* amorphous In-Zn-O with In:Zn = 1:2, O atom (neighbours Zn at 1.91 Å (which has 4 O), Zn at 2.00 Å (4 O), In at 2.21 Å (6 O), In at 2.48 Å (7 O); 2.75 Å from the defect) with the most spin in its sphere at interstitial H (charge 0; as H on metal; nearest metals Zn at 1.7 Å, Zn at 1.8 Å, Zn at 2.9 Å, In at 3.1 Å and Zn at 3.2 Å): HSE06 on r2SCAN geometries (remark: a learned potential made the glass; this form is never the stable one in HSE06) Fermi contact coupling A_iso of ¹⁷O -24.5 MHz, principal value of A(¹⁷O) with the smallest magnitude 8.4 MHz, principal ¹⁷O HFCC (middle in magnitude) 8.9 MHz, ¹⁷O HFC tensor principal value of greatest magnitude -90.7 MHz